Computed values

Calculations on SmLaCrGa6 [No. 216] with PBE yield a lattice constant a of 8.984 Å, a volumetric mass density of 6.958 g/cm3 and an average nearest-neighbor distance ⟨d_NN⟩ of 2.680 Å.

With PBE, we obtain for Cs2PdAuF6 [No. 225] a heat of formation of -1.76 eV/atom.

With MACE-MPA-0 (machine-learned potential), we obtain for Sr6SnGeO2 [No. 44] a heat of formation of -1.52 eV/atom.

With LDA, we obtain for Sb2Se3 [No. 62] a hole effective mass (harmonic mean over directions) of 0.389 m_e.

With PET-OMAD-S (machine-learned potential), we obtain for PbSiGe2 [No. 156] (biaxially strained by +0.8% in the (0001) plane) an E_strained − E_unstrained of 1.067 meV per atom and an average in-plane stress (σ_xx + σ_yy)/2 (tensile > 0) of 0.812 GPa.

Calculations on CuPt-ordered InAlP2 ([11-20] axis strained uniaxially by +1.5%) with PBE yield an E_strained − E_unstrained of 1.613 meV per atom and a uniaxial tensile stress (negative in compression) of 1.464 GPa.

With WC, we obtain for HgSnCO [No. 160] a calculated energy band gap of 0.00 eV.

With HSE03, we obtain for In3Ga2P5 [No. 119] a calculated energy band gap of 1.38 eV.

Calculations on Sn2SeTe3 [No. 6] with PET-MAD-S 1.6 (machine-learned potential) yield an atomic volume of 32.7 Å³ per atom.

With PBE+rVV10L, we obtain for Ni3N [No. 182] (biaxially strained by -2% in the (0001) plane) a DOS within ~0.2 eV of E_F of 0.610 states/eV per atom, an E_strained − E_unstrained of 7.001 meV per atom and an average in-plane stress (σ_xx + σ_yy)/2 (tensile > 0) of -5.821 GPa.

Calculations on Al3PAs2 [No. 36] ([010] axis strained uniaxially by +3%) with HSE06@PBE yield a calculated smallest direct gap of 2.377 eV.

With MACE-MPA-0 (machine-learned potential), we obtain for Sr2NbZrO6 [P4/mmm] an atomic volume of 14.2 Å³ per atom.